DFT results

* trigonal Ba2PdBi6 (space group P-3m1, no. 164): r2SCAN+rVV10 elastic constant C11 66.3 GPa, elastic constant C12 36.0 GPa, elastic constant C13 41.4 GPa, elastic constant C33 61.2 GPa, elastic constant C44 4.5 GPa, elastic constant C14 2.7 GPa